First-principles data

r2SCAN meta-GGA predicts that C4Na2O8Sn (#15) has an elastic shear modulus of 17 GPa and a Young's modulus (Y) of 41 GPa. r2SCAN meta-GGA gives Hg16Cd15PtO16Se16 (P1) an elastic shear modulus of 13 GPa and a Young's modulus (Y) of 36 GPa. r2SCAN+rVV10 gives Sr2IrSi (R3m) an elastic shear modulus of 11 GPa and a Young's modulus (Y) of 30 GPa. r2SCAN+U predicts that Ca8Fe8La8Mn7O48Sc (#1) has an elastic shear modulus of 88 GPa and a Young's modulus (Y) of 227 GPa. r2SCAN meta-GGA gives LuRbSe2 (#166) an elastic shear modulus of 26 GPa and a Young's modulus (Y) of 65 GPa. r2SCAN+rVV10 predicts that zinc-blende GaP has an elastic shear modulus of 58 GPa and a Young's modulus (Y) of 143 GPa. As measured, GaP (F-43m) has a shear modulus of 56.5 GPa and a Young's modulus of 140 GPa. r2SCAN meta-GGA predicts that GaHf6N4 (Cmcm) has an elastic shear modulus of 125 GPa and a Young's modulus (Y) of 315 GPa. r2SCAN meta-GGA gives Ca3P2Rh2 (#57) an elastic shear modulus of 42 GPa and a Young's modulus (Y) of 108 GPa. r2SCAN meta-GGA gives Ag5Ca12In (#71) an elastic shear modulus of 15 GPa and a Young's modulus (Y) of 38 GPa. r2SCAN+U+rVV10 gives BiTe3Tm (#166) an elastic shear modulus of 17 GPa and a Young's modulus (Y) of 42 GPa. r2SCAN meta-GGA predicts that NdZrSb (I4/mmm) has an elastic shear modulus of 40 GPa and a Young's modulus (Y) of 102 GPa. r2SCAN meta-GGA gives Ag6Li3Mg (#11) an elastic shear modulus of 17 GPa and a Young's modulus (Y) of 46 GPa. r2SCAN meta-GGA gives Li2PtIn (F-43m) an elastic shear modulus of 25 GPa and a Young's modulus (Y) of 67 GPa. r2SCAN+rVV10 predicts that ZnGeSbAs (Cc) has an elastic shear modulus of 37 GPa and a Young's modulus (Y) of 94 GPa. r2SCAN meta-GGA predicts that Sc16MgAl47 (I4/mmm) has an elastic shear modulus of 81 GPa and a Young's modulus (Y) of 188 GPa. r2SCAN meta-GGA predicts that Nd2O6PtZn (#14) has an elastic shear modulus of 58 GPa and a Young's modulus (Y) of 156 GPa. r2SCAN+rVV10 gives Gd2O6W (#19) an elastic shear modulus of 62 GPa and a Young's modulus (Y) of 163 GPa. r2SCAN meta-GGA gives In11O24Sb3 (#1) an elastic shear modulus of 68 GPa and a Young's modulus (Y) of 181 GPa. r2SCAN meta-GGA gives N4TaZr3 (#221) an elastic shear modulus of 157 GPa and a Young's modulus (Y) of 397 GPa. r2SCAN meta-GGA gives AlCuS4Zn2 (#82) an elastic shear modulus of 37 GPa and a Young's modulus (Y) of 96 GPa. r2SCAN meta-GGA predicts that FeLa4O18Si5 (#6) has an elastic shear modulus of 29 GPa and a Young's modulus (Y) of 74 GPa. r2SCAN+rVV10 gives WZ InP an elastic shear modulus of 33 GPa and a Young's modulus (Y) of 86 GPa. Experiment gives InP (F-43m) a shear modulus of 33 GPa and a Young's modulus of 89 GPa. r2SCAN+U+rVV10 predicts that Li3CrV2O6 (C2/m) has an elastic shear modulus of 84 GPa and a Young's modulus (Y) of 209 GPa. r2SCAN meta-GGA gives RuSi5Sn18Zr30 (#166) an elastic shear modulus of 76 GPa and a Young's modulus (Y) of 188 GPa.